Task: estimate the PET-OMat-S (machine-learned potential) result for Ti3Nb2C4 in C2/m (-3.6% biaxial strain in the (010) plane).
Answer: strain energy per atom 47.90 meV/atom and mean in-plane stress σ_∥ (positive = tensile) -19.32 GPa

Task: estimate the PET-MAD-S 1.6 (machine-learned potential) result for hexagonal lithium antimonide ((0001) biaxial strain, ε = +3.6%).
Answer: strain energy per atom 12.94 meV/atom and mean in-plane stress σ_∥ (positive = tensile) 2.692 GPa